DFT results

r²SCAN+rVV10 gives tetragonal CoCu2SiS4 in I-42m, No. 121 a formation energy from the elements of -0.6 eV per atom.
r²SCAN+rVV10 gives orthorhombic Os2LaB2 in Fddd, No. 70 a formation energy from the elements of -0.5 eV per atom.
r²SCAN+rVV10 predicts that LiCa2IBr2ClF in P21/m has a formation energy from the elements of -2.5 eV per atom.
r²SCAN+rVV10 predicts that rhombohedral TlSi9 in R-3m, No. 166 has a formation energy from the elements of 0.1 eV per atom.